{"formula": "CdI2-type NiO2", "case": "under uniaxial strain of +1.6% in the [1-100] direction", "xc": "M06-SX", "calculated band gap [eV]": 2.99}
{"formula": "cubic GaMgYZn", "sg": "F-43m", "xc": "r²SCAN+D3(BJ)", "atomic volume [A^3/atom]": 19.5}
{"formula": "monoclinic Au4Ca3P4Sr", "sg": "C2/m", "xc": "GGA-PBEsol", "calculated band gap [eV]": 0.00}
{"formula": "cubic Cu2ScY", "sg": "Fm-3m", "xc": "LDA", "atomic volume [A^3/atom]": 17.6}
{"formula": "Ga5P4As", "sg": "Imm2", "xc": "GFN1-xTB (tight binding)", "shear modulus (VRH average) [GPa]": 37.03, "Young's modulus (Voigt–Reuss–Hill average) [GPa]": 93.71, "ν (Hill average)": 0.265, "H_V (empirical estimate) [GPa]": 5.592, "longitudinal sound speed in the polycrystalline material [km/s]": 5.387, "transverse acoustic velocity v_T in polycrystalline form [km/s]": 3.045}
{"formula": "K3OI", "sg": "Pm-3m", "xc": "N12", "calculated lowest direct band-gap energy E_dir [eV]": 1.124}
{"formula": "orthorhombic perovskite BaO3Ti", "case": "applied [010]–[001] shear of +3%", "xc": "RS-DDH", "calculated band gap [eV]": 3.82, "experiment": "unstrained BaO3Ti (perovskite, P4mm): band gap 3.3 eV (approximate)"}
{"formula": "Cs4Mg2Zn2As3P", "sg": "Fmm2", "xc": "GGA-PBEsol", "remark": "doubtful", "length of lattice vector c [Å]": 17.35}